First-principles data

We ran r2SCAN-D4//PBE0-D3(BJ) on the gas-phase reaction [Sc(OH)3]2 → 2 Sc(OH)3 (remark: not checked against measurements) and found that its 298 K dissociation enthalpy is 261.9 kJ mol⁻¹.

We ran TASK on near-interface V_O, monoclinic ZrO₂(001) on amorphous SiO₂ (interface 1, depth 4.9 Å into a-SiO₂, 2 silicon neighbors) (remark: one site in one model; shallow levels aren't counted) and found that its stable charge state (EF at VBM of monoclinic ZrO₂) is 2 e and its q_stable (EF at CBM of m-ZrO₂) is 0.00 e.

When CaCu₂Si₂ (I4/mmm, #139) (r2SCAN lattice parameters and atomic positions) is calculated with HSE06 + Boltzmann transport with a constant mean free path (remark: the same calculation in r2SCAN missed its lab check), the ordinary RH (B ∥ a, B → 0, 295 K) is 1.00 ×10⁻¹⁰ m³/C, the normal Hall coefficient at 295 K in a weak magnetic field parallel to c (negative for n-type conduction) is -0.063 ×10⁻¹⁰ m³/C and the direction-averaged ordinary low-field Hall coefficient RH at 295 K (negative for electrons) is 0.649 ×10⁻¹⁰ m³/C.

We ran DFT (r2SCAN) on an O atom (neighbours Zn at 1.90 Å (which has 4 O), Zn at 1.93 Å (4 O), In at 2.14 Å (5 O)) in amorphous oxide with a metal composition of In:Ga:Zn = 1:1:2 (pristine, quenched model 5) (remark: not checked against measurements; a learned potential made the glass) and found that its O 1s XPS binding energy shift (initial-state approximation) referenced to the mean of all O sites in the defect-free film is -0.75 eV.

When an Rh atom dissolved interstitially in amorphous Ti₄₂Si₈N₅₀ (largest interstitial voids as initial sites, relaxed, arithmetic mean over sites) is calculated with DFT (r2SCAN) (remark: a learned potential made the glass), the net Bader charge on Rh at the saddle point of the lowest-barrier jump is -0.47 e, the Bader volume of Rh at the saddle point of the lowest-barrier hop is 19.4 Å³, the local moment on the Rh atom at the top of the lowest migration barrier is 0.0 Bohr magnetons and the distance between Rh and the closest neighboring atom at the saddle point of the lowest-barrier jump is 2.10 angstrom.

We ran DFT-PBEsol on anatase TiO2 with 2 In for Ti and 1 Mo for Ti in 8 formula units (lowest arrangement found, stress-free) (remark: the same calculation in r2SCAN+rVV10 missed its lab check; these methods wrongly put other TiO2 phases below rutile) and found that its total energy with respect to the rutile phase is 10.0 meV per formula unit.

We ran r2SCAN+rVV10 on one He atom in a-Si₂N₂O (static, min.-energy site, 1 cell, d(center–nearest atom) = 3.08 Å in pristine glass, min. contact d(He···O) = 3.08 Å) (remark: a learned potential made the glass) and found that its largest harmonic wavenumber of the guest species with the host immobilized is 110 1/cm and its 2nd highest harmonic frequency from the guest-only partial Hessian is 80 1/cm.

When an O atom (bonded to 1 In, 1 Ga and 2 Zn; to 1 In, 2 Ga and 1 Zn without the defect; 2.34 Å from the defect) at an O vacancy holding one H (charge -1; as H on metal; the missing O was bonded to 1 In, 1 Ga and 2 Zn; nearest metals Zn at 1.9 Å, Zn at 2.1 Å, In at 2.7 Å, Ga at 2.7 Å and Zn at 3.1 Å) in amorphous InGaZnO₄ is calculated with LAK on r2SCAN geometries (remark: such values missed their lab check; a learned potential made the glass; metals trap two of the electrons, and in HSE06 such forms are almost never as stable as charge +1), the ¹⁷O QCC (C_Q) is 3.22 MHz.

We ran hybrid DFT (HSE06) on an Y-for-Sb substitution in orthorhombic antimony selenide (Pnma, #62) (at the 4c position, 6 × Se at ⟨d⟩ = 2.95 Å, Δμ = 0 for every species exchanged, relative to its elemental phase) (remark: a hybrid suits this metal reservoir poorly; not checked against measurements) and found that its formation energy for EF in the middle of the band gap is -4.46 eV, its equilibrium charge state for a mid-gap Fermi level is 0.00 e, its E_f(q = +2, EF = E_VBM) is -5.10 eV, its E_f(q = 0, EF = E_VBM) is -4.46 eV and its E_f(q = -2, EF = E_VBM) is -1.75 eV.

We ran ωB97M-V//ωB97X-D3(BJ) on the gas-phase dissociation Ru(dmbd)⁺ → Ru + dmbd⁺ (dmbd: 2,3-dimethylbutadiene) (remark: not checked against measurements; unsure, as CCSD(T) disagrees; an atom's spin-orbit lowering may be too small) and found that its 0 K dissociation energy is 4.71 eV.

We ran rev-vdW-DF2 on C₂H₅* ⟶ CH₃CH* + H* at the Si-terminated (011) facet of PtSi (lattice constants b < a < c) and found that its breaking C-H bond distance at the TS is 1.86 angstrom, its abs(ν_imag) at the TS, rigid slab is 608 1/cm, its q_Bader(ads) at the TS is -0.61 e and its ZPVE correction to the forward barrier height is -0.15 eV.

We ran ωB97X-D3(BJ) on gaseous CBr2⁺ (doublet, cation of: dibromomethylene) and found that its C–Br distance (center to ligand) is 1.738 angstrom and its bond angle ∠(Br–C–Br) is 137 °.

When Y,Ce-codoped t-ZrO₂ (P42/nmc) with 6.25% Y and 3.12% Ce on the cation sublattice and 1.56% of O sites vacant for charge compensation (zero stress, one Zr₂₉Y₂CeO₆₃ special quasirandom structure (SQS)) is calculated with HSE06 on r2SCAN+rVV10 geometries (remark: not checked against measurements), the calculated band gap (counting any defect levels) is 4.07 eV.

We ran HSE06 on r2SCAN geometries on an In atom (neighbours O at 2.11, 2.12, 2.13, 2.15 and 2.25 Å; nearest metal Zn at 2.99 Å; 2.02 Å from the defect) at an O vacancy holding one H (charge 0; as H on metal; the missing O was bonded to 2 In and 2 Zn; nearest metals In at 1.8 Å, In at 2.0 Å, In at 2.5 Å, Zn at 2.5 Å and Zn at 2.8 Å) in amorphous oxide with a metal composition of In:Ga:Zn = 5:1:6 (remark: a learned potential made the glass; it may ionize in a larger cell; this form is never the stable one in HSE06) and found that its atomic s spin population ρs in the PAW sphere is 0.031 electrons, its p-projected spin density integrated over the atomic PAW sphere is 0.031 electrons and its nd↑ − nd↓ in the atom's PAW sphere is 0.012 electrons.

When the aqueous reaction with reactants SiHF₂(SiH₃) and H₂O and products SiHF₂(OH) and SiH₄ (solutes in molecular (undissociated) form, 1 M in pure water, implicit solvation only) is calculated with r2SCAN-D4/SMD//B3LYP-D4 (remark: checked against only a few measurements), the ΔG at 25 °C is -131.2 kJ mol⁻¹.

We ran ωB97M(2)//PBE0-D3(BJ) on gaseous ReBr (remark: a ground state's spin is unsure) and found that its energy of the septet relative to the quintet is -15.2 kJ/mol.

When cation–anion co-doped tetragonal Hf₀.₅Zr₀.₅O₂ (P42/nmc) with Nb on 12.5% of cation sites and N on 6.25% of anion sites (zero stress, one Hf₁₄Zr₁₄Nb₄O₆₀N₄ special quasirandom structure (SQS)) is calculated with DFT (r2SCAN) (remark: not checked against measurements), the minimum pseudocubic lattice parameter is 5.074 angstrom, the intermediate pseudocubic lattice parameter is 5.076 angstrom and the largest of the three pseudocubic cell lengths is 5.246 angstrom.

When a metal-ferroelectric-metal stack of (001)-oriented P4mm KNbO₃ and Ir(001) electrodes at zero bias (17 cation planes thick, ending in NbO2, fcc Ir strained to fit the film, abrupt single-domain model) is calculated with TASK on r2SCAN+rVV10 geometries (remark: not checked against measurements; sensitive to the k-mesh; carriers spilled into the film in r2SCAN+rVV10, so barriers and fields reflect a pinned band edge, not the interface), the internal electric field along the film normal (positive along the polarization) is -2.7 MV/cm.

When a slab model of the tetragonal HfO₂ (100) surface (P42/nmc, free-standing, 8 cation layers) (hkl in the 3.6 × 3.6 × 5.2 Å cell setting, NH-for-O substitution at 1 per 37 Å² on each face) is calculated with HSE06 on r2SCAN+rVV10 geometries (remark: not checked against measurements; the film left that phase as it relaxed, and what it became depends on the search), the surface excess energy per unit area, averaged over the top and bottom surfaces and referenced to the crystal and free NH₃ and H₂O at 0 K is 1.664 J m-2 and the formation energy relative to bulk monoclinic P21/c and gas-phase NH₃ and H₂O at 0 K is 632.0 meV per cation.

We ran optB88-vdW//r2SCAN+rVV10 on the reaction CF3C2H4SH → C3H4F3S* + H* (by S-H scission, opening one of the surface's Si-O bonds) on SiOCH model surface of methylated a-SiO₂ (2.8 Si-CH₃/nm², 1.4 OH/nm²) (cell footprint 1.45 nm²) (remark: not checked against measurements; one patch of a glass that a learned potential made; the slab may have a lower form) and found that its final-state energy with products adsorbed, relative to reactants at infinite separation is 0.16 eV.

When the reaction Mo(N(CH3)2)4* → Mo(N(CH3)2)3* + N(CH3)2* on Mo(321) is calculated with rev-vdW-DF2 (remark: this method puts whole depositions too far uphill), the ΔE of reaction with adsorbates at infinite separation is -2.25 eV.

We ran optB88-vdW//rev-vdW-DF2 on the dissociation of cyclo[CH₂CH₂CH₂CHCHCH]* into chd* and H* on the Ru(0001) surface (chd: 1,3-cyclohexadiene) (remark: not checked against measurements) and found that its ΔE of reaction with adsorbates at infinite separation is -0.14 eV.

When a wurtzite-phase Al₀.₇₅Sc₀.₂₅N (0001) layer between two grounded Si-terminated CoSi₂ (111) contacts (8 cation planes thick, ordered alloy with zigzag chains of the rarer cation, fluorite-type CoSi2 strained to fit the film, abrupt single-domain model) is calculated with RPBE on r2SCAN+rVV10 geometries (remark: the same calculation in HSE06 missed its lab check; an electrode reconstructed), the n-type Schottky barrier with polarisation pointing away from the interface is 1.27 eV, the electron barrier height for polarization directed toward the interface is 1.72 eV, the Φp (P pointing away from the interface) is 2.48 eV and the depth of the valence-band maximum below the electrode Fermi level (P toward the interface) is 2.03 eV.

When gaseous Mo(iPrCp)H2 (name: dihydrido(isopropylcyclopentadienyl)molybdenum) is calculated with ωB97X-D3(BJ), the zero-point energy is 4.948 eV.

We ran ωB97X-D3(BJ) on the reactant complex of the gas-phase protolysis NbF5 + (CH3)2NNH2 → Nb(CH3N(CH3)NH)F4 + HF (singlet) and found that its d(Nb–F) for the bond broken by the reaction is 1.89 angstrom, its MBO(Nb–F) for the bond broken during the reaction is 0.88, its d(H–N) for the bond broken by the reaction is 1.02 angstrom, its MBO(H–N) for the bond broken during the reaction is 0.97, its Nb–N distance (bond formed in the reaction) is 2.36 angstrom and its Mayer bond order of the Nb–N bond formed in the reaction is 0.43.

When the reaction Si-H* + BuSH → Si-SBu* + H2 (BuSH = butanethiol) on (0001) face of 4H-SiC with a single hydrogen atom on every outermost silicon (cell footprint 0.98 nm²) is calculated with ωB97M-V//r2SCAN+rVV10 with a CCSD(T) cluster correction (remark: not checked against measurements; on the hexagonally stacked one of this polytype's two terraces), the final-state energy with products adsorbed, relative to reactants at infinite separation is -0.60 eV, the E(separated products) − E(separated reactants) is -0.55 eV and the ΔE_des (gaseous product) is 0.06 eV.

We ran LAK on r2SCAN geometries on an O atom (bonded to 3 In and 1 Zn; 3.27 Å from the defect) at an O vacancy (charge +2; the missing O was bonded to 3 In and 1 Zn; nearest metals Zn at 1.9 Å, In at 2.3 Å, In at 2.4 Å, In at 2.6 Å and In at 3.4 Å) in amorphous In-Ga-Zn oxide (In:Ga:Zn = 3:1:2) (remark: such values missed their lab check; a learned potential made the glass; includes a lasting rearrangement of the glass) and found that its ¹⁷O QCC (C_Q) is 0.70 MHz.

We ran harmonic transition-state theory on optB88-vdW//rev-vdW-DF2 on the reaction Ti(N(CH3)2)2Cl2* + H* → Ti(N(CH3)2)Cl2* + HN(CH3)2* on Si-terminated C54-TiSi2(111) (remark: the same calculation in rev-vdW-DF2 missed its lab check on barriers) and found that its log10 of the forward rate constant in s⁻¹ at 200 °C, per site at unit coverages is 0.6, its log10 of the forward rate constant in s⁻¹ at 300 °C, per site at unit coverages is 3.0, its log10 of the forward rate constant in s⁻¹ at 400 °C, per site at unit coverages is 4.6 and its log10 of the site-normalized backward rate constant in s⁻¹ at unit coverages, 300 °C is 4.0.

When a surface O atom (bonded to H and 2 Al, and to Hf of the adsorbate; donating an H bond to O; level with the adsorbate-free surface's top heavy atom) beside the adsorbed product of the step O-H* + O-HfCl3* → (O)2HfCl2* + HCl (earlier: HfCl4 binds at O-H and loses Cl as HCl) on hydroxylated α-Al2O3(0001), with 15.3 bridging OH per nm² (coverage 0.73 per nm²) is calculated with r2SCAN ΔSCF on r2SCAN+rVV10 geometries (remark: its lab check passed, but had no case like this; the product may have lower forms), the O 1s binding energy (referenced to the vacuum level of the adsorbate-free surface, calibrated to one measured line) is 535.68 eV, the O 1s core-level shift with respect to the substrate line is 1.44 eV, the initial-state O 1s chemical shift referenced to the substrate signal is 0.75 eV and the relaxation contribution to the O 1s chemical shift with respect to the substrate peak is 0.69 eV.

When a Mo interstitial defect in InAl₇N₈ (Cm, #8) (ordered alloy) is calculated with DFT (r2SCAN) (remark: this charge state isn't settled), the molybdenum Bader net charge at a total defect charge of +4 is 1.52 e.

When Li on Zn's site next to a vacancy of O in wurtzite ZnO (P63mc) (charge +1, atom: Zn with 3 O at 1.89 to 1.90 Å, 2.4 Å from the defect) is calculated with HSE06 ΔSCF on r2SCAN geometries (remark: such values missed their lab check, which had only other elements), the Zn 2p core-level shift (CLS) referenced to the ideal bulk crystal is 1.48 eV.

We ran a mean-field microkinetic model on RPBE//rev-vdW-DF2 (worse than guessing on published processes) on thermal ALD of Ir on Ir(111) from Ir(MeCp)(cod), then chd (doses: 10 Pa for 2 s then 100 Pa for 10 s, with 5 s purges, chd: 1,3-cyclohexadiene, cod: 1,5-cyclooctadiene) (remark: this model missed its lab check; the model has no sink for the precursor's carbon, so any that stays limits growth; no growth of Ir; that may be false, as this functional puts deposition too far uphill) and found that its net number of Ir atoms deposited per unit area per cycle at 100 °C is 0.00 atoms/nm², its net number of Ir atoms deposited per unit area per cycle at 200 °C is 0.00 atoms/nm², its net number of Ir atoms deposited per unit area per cycle at 300 °C is 0.00 atoms/nm² and its net number of Ir atoms deposited per unit area per cycle at 400 °C is 0.00 atoms/nm².